DFT results

Within DFT-r2SCAN, beryllium on the silicon sublattice at the C-core 90° Shockley partial dislocation in silicon carbide (space group F-43m) (Burgers vector 1/6⟨112⟩, line along ⟨110⟩, glide plane (111), core structure: glide set, with the double-period reconstruction, one defect per 12.3 Å of line) is found to have a d_min(Be–X) in bulk, X = any neighboring atom, charge state -1 of 1.83 angstrom, a Löwdin charge of Be in the bulk, charge state -1 of 1.49 e and a Hirshfeld magnetic moment of Be in the bulk in charge state -1 of 0.05 μ_B.
Within DFT-r2SCAN, one extra Be atom in porous carbon-doped silicon oxide (SiCOH) with two methyl groups for each three Si (q = +2, average of the lowest-energy sites of the cells) (remark: this method missed its lab check; the glass is a bond-switching model) is found to have a nearest-neighbour distance from Be of 1.63 angstrom.